First-principles data

Within rVV10, CdGa$_2$HfO$_6$ (space group P-3m1, #164) is found to have a G$_{Hill}$ of 53.16 GPa, a polycrystalline Young's modulus (Hill) of 143.8 GPa, an elastic stiffness c11 of 216.2 GPa, an elastic stiffness c12 of 112.7 GPa and an elastic stiffness c13 of 143.0 GPa.

In the lab, GeO2 (P3121) shows a = 4.972, c = 5.648 Å (quartz type) and a density of 4.23 g/cm³ (trigonal, C8 type). alpha-quartz GeO2 (space group P3121) was studied in HSE06, where its unit-cell edge length a equals 5.065 Å, its lattice parameter c equals 5.700 Å and its ρ$_{calc}$ equals 4.116 g/cm^3.

Within MACE-MPA-0+D3(BJ) (machine-learned potential), K$_2$Ag$_2$ZrSe$_4$ (space group C2/m, #12) is found to have a cell volume per atom of 25 Å3/atom.

BeCu$_2$SnSeS$_3$ (space group P1, #1) (P = 10 GPa) was studied in PET-MAD-S 1.6 (machine-learned potential) (remark: without LO-TO splitting), where its highest Γ-point phonon frequency equals 610 cm-1.

Within HSE06, TiNbSi$_3$C$_5$ (space group P3m1, #156) is found to have a theoretical bandgap energy of 0.0 eV.

Hf$_4$ZnGaN$_2$ (space group P-6m2, #187) was studied in PBEsol (remark: without LO-TO splitting), where its highest Γ-point phonon frequency equals 553 cm-1.

LaYRhCu (space group Amm2, #38) was studied in r2SCAN, where its ρ$_{calc}$ equals 7.226 g/cm^3, its nearest-neighbor distance averaged over all atoms equals 2.779 Å, its unit-cell edge length a equals 4.594 Å, its unit cell dimension b equals 3.847 Å, its lattice parameter c equals 10.25 Å and its average nearest-neighbor distance at the 9-coordinate Cu site equals 2.971 Å.

FePdCu$_2$ (space group P4mm, #99) (+2% [100] uniaxial strain) was studied in EAM (force field) (remark: without LO-TO splitting), where its highest Γ-point phonon frequency equals 259 cm-1.

MgTaNi$_2$ (space group P4/mmm, #123) was studied in mBEEF, where its average DOS within approximately ±0.2 eV of the Fermi level equals 0.493 states/eV per atom and its mean Fermi velocity ⟨v$_F$⟩ equals 4.289 10⁵ m/s.

Within mBEEF, V$_2$MoRu (space group Fm-3m, #225) is found to have an enthalpy of formation of -0.3 eV/atom.

BaNbO$_3$ (space group Cmmm, #65) (constrained to the SrNbO$_3$ lattice) was studied in PBEsol, where its electron-phonon coupling strength λ equals 0.187 and its electron mean free path at 300 K equals 21.18 nm.

RuPtGa$_2$ (space group P4/mmm, #123) was studied in HSE06, where its cell volume per atom equals 14 Å3/atom.

Within r2SCAN+rVV10, HfZr$_3$CN$_3$ (space group Pm-3m, #221) is found to have an average DOS within approximately ±0.2 eV of the Fermi level of 0.276 states/eV per atom.

Within RS-DDH, Cu$_2$SnCl$_6$ (space group R3, #146) ((0001) in-plane biaxial strain of +3%, no out-of-plane cell relaxation) is found to have a theoretical minimum vertical band gap of 2.553 eV.

Within HSE06, MgCuAl (space group Imma, #74) is found to have a cell volume per atom of 16 Å3/atom.

YFeC (space group P4/nmm, #129) was studied in PBEsol, where its cell volume per atom equals 14 Å3/atom.

La$_2$Y$_2$PSbBi$_2$ (space group P2/m, #10) (biaxially strained by +1.2% in the (100) plane) was studied in optB88-vdW, where its average DOS within approximately ±0.2 eV of the Fermi level equals 0.151 states/eV per atom.

Within SCAN+rVV10, AgBiS (space group Pnma, #62) (constrained to the AgSbS lattice) is found to have an average DOS within approximately ±0.4 eV of the Fermi level of 0.097 states/eV per atom.

YSc2InN4 (space group Cmmm) (+1% biaxial strain in the (001) plane, other dimensions held) was studied in sX-LDA, where its theoretical minimum vertical band gap equals 1.617 eV, its E$_{strained}$ − E$_{unstrained}$ equals 3.520 meV/atom and its mean biaxial stress (tension positive) equals 5.005 GPa.

Within MACE-MPA-0 (machine-learned potential), Sc$_3$GaO (space group Pm-3m, #221) (remark: without LO-TO splitting) is found to have a highest Γ-point phonon frequency of 433 cm-1.

In experiments on ZnSnP2 (chalcopyrite, I-42d), the band gap is 1.45 eV (300 K, direct, undoped). ZnSnP$_2$ (zinc tin phosphide) (space group P-4m2, #115) ((001) in-plane biaxial strain of +1.6%, no out-of-plane cell relaxation) was studied in HSE06, where its theoretical bandgap energy equals 1.2 eV.

Within HSE06, TiMn$_2$ (space group I4/mmm, #139) is found to have an average DOS within approximately ±0.2 eV of the Fermi level of 0.252 states/eV per atom and a mean Fermi velocity ⟨v$_F$⟩ of 4.427 10⁵ m/s.

MnRu2Sn (space group Fm-3m) was studied in r2SCAN (remark: not the ground state; without LO-TO splitting), where its highest Γ-point phonon frequency equals 229 cm-1.

Au$_3$Cu$_5$ (space group Cmmm, #65) ((001) in-plane biaxial strain of +2.4%, no out-of-plane cell relaxation) was studied in r2SCAN, where its average DOS within approximately ±0.2 eV of the Fermi level equals 0.285 states/eV per atom, its E$_{strained}$ − E$_{unstrained}$ equals 15.31 meV/atom and its mean biaxial stress (tension positive) equals 6.891 GPa.